Computed values

| Compound | Symmetry | Case | Theory | Specific surface energy [J m⁻²] |
|---|---|---|---|---|
| (012)-oriented samarium aluminate perovskite surface | - | - | r²SCAN | 1.76 |
| ThRu2P2 | I4/mmm | (105) surface | r²SCAN+rVV10 | 1.57 |
| ZrPd2 | I4/mmm | (103) surface | r²SCAN | 1.83 |
| (100)-oriented Ca3SiO surface | Pm-3m, cubic | - | r²SCAN | 1.04 |
| Cs2Lu6In9 | Cmmm | (001) surface | GGA-PBE | 0.19 |
| BiCuSe2 | P63mc | (21-30) surface | r²SCAN+rVV10 | 0.47 |
| LiCe2Os | Fm-3m | (111) surface | r²SCAN+rVV10 | 1.11 |
| (11-21)-oriented Ga3Mo2Zr3B surface | P6_3/mcm, hexagonal | - | r²SCAN | 2.36 |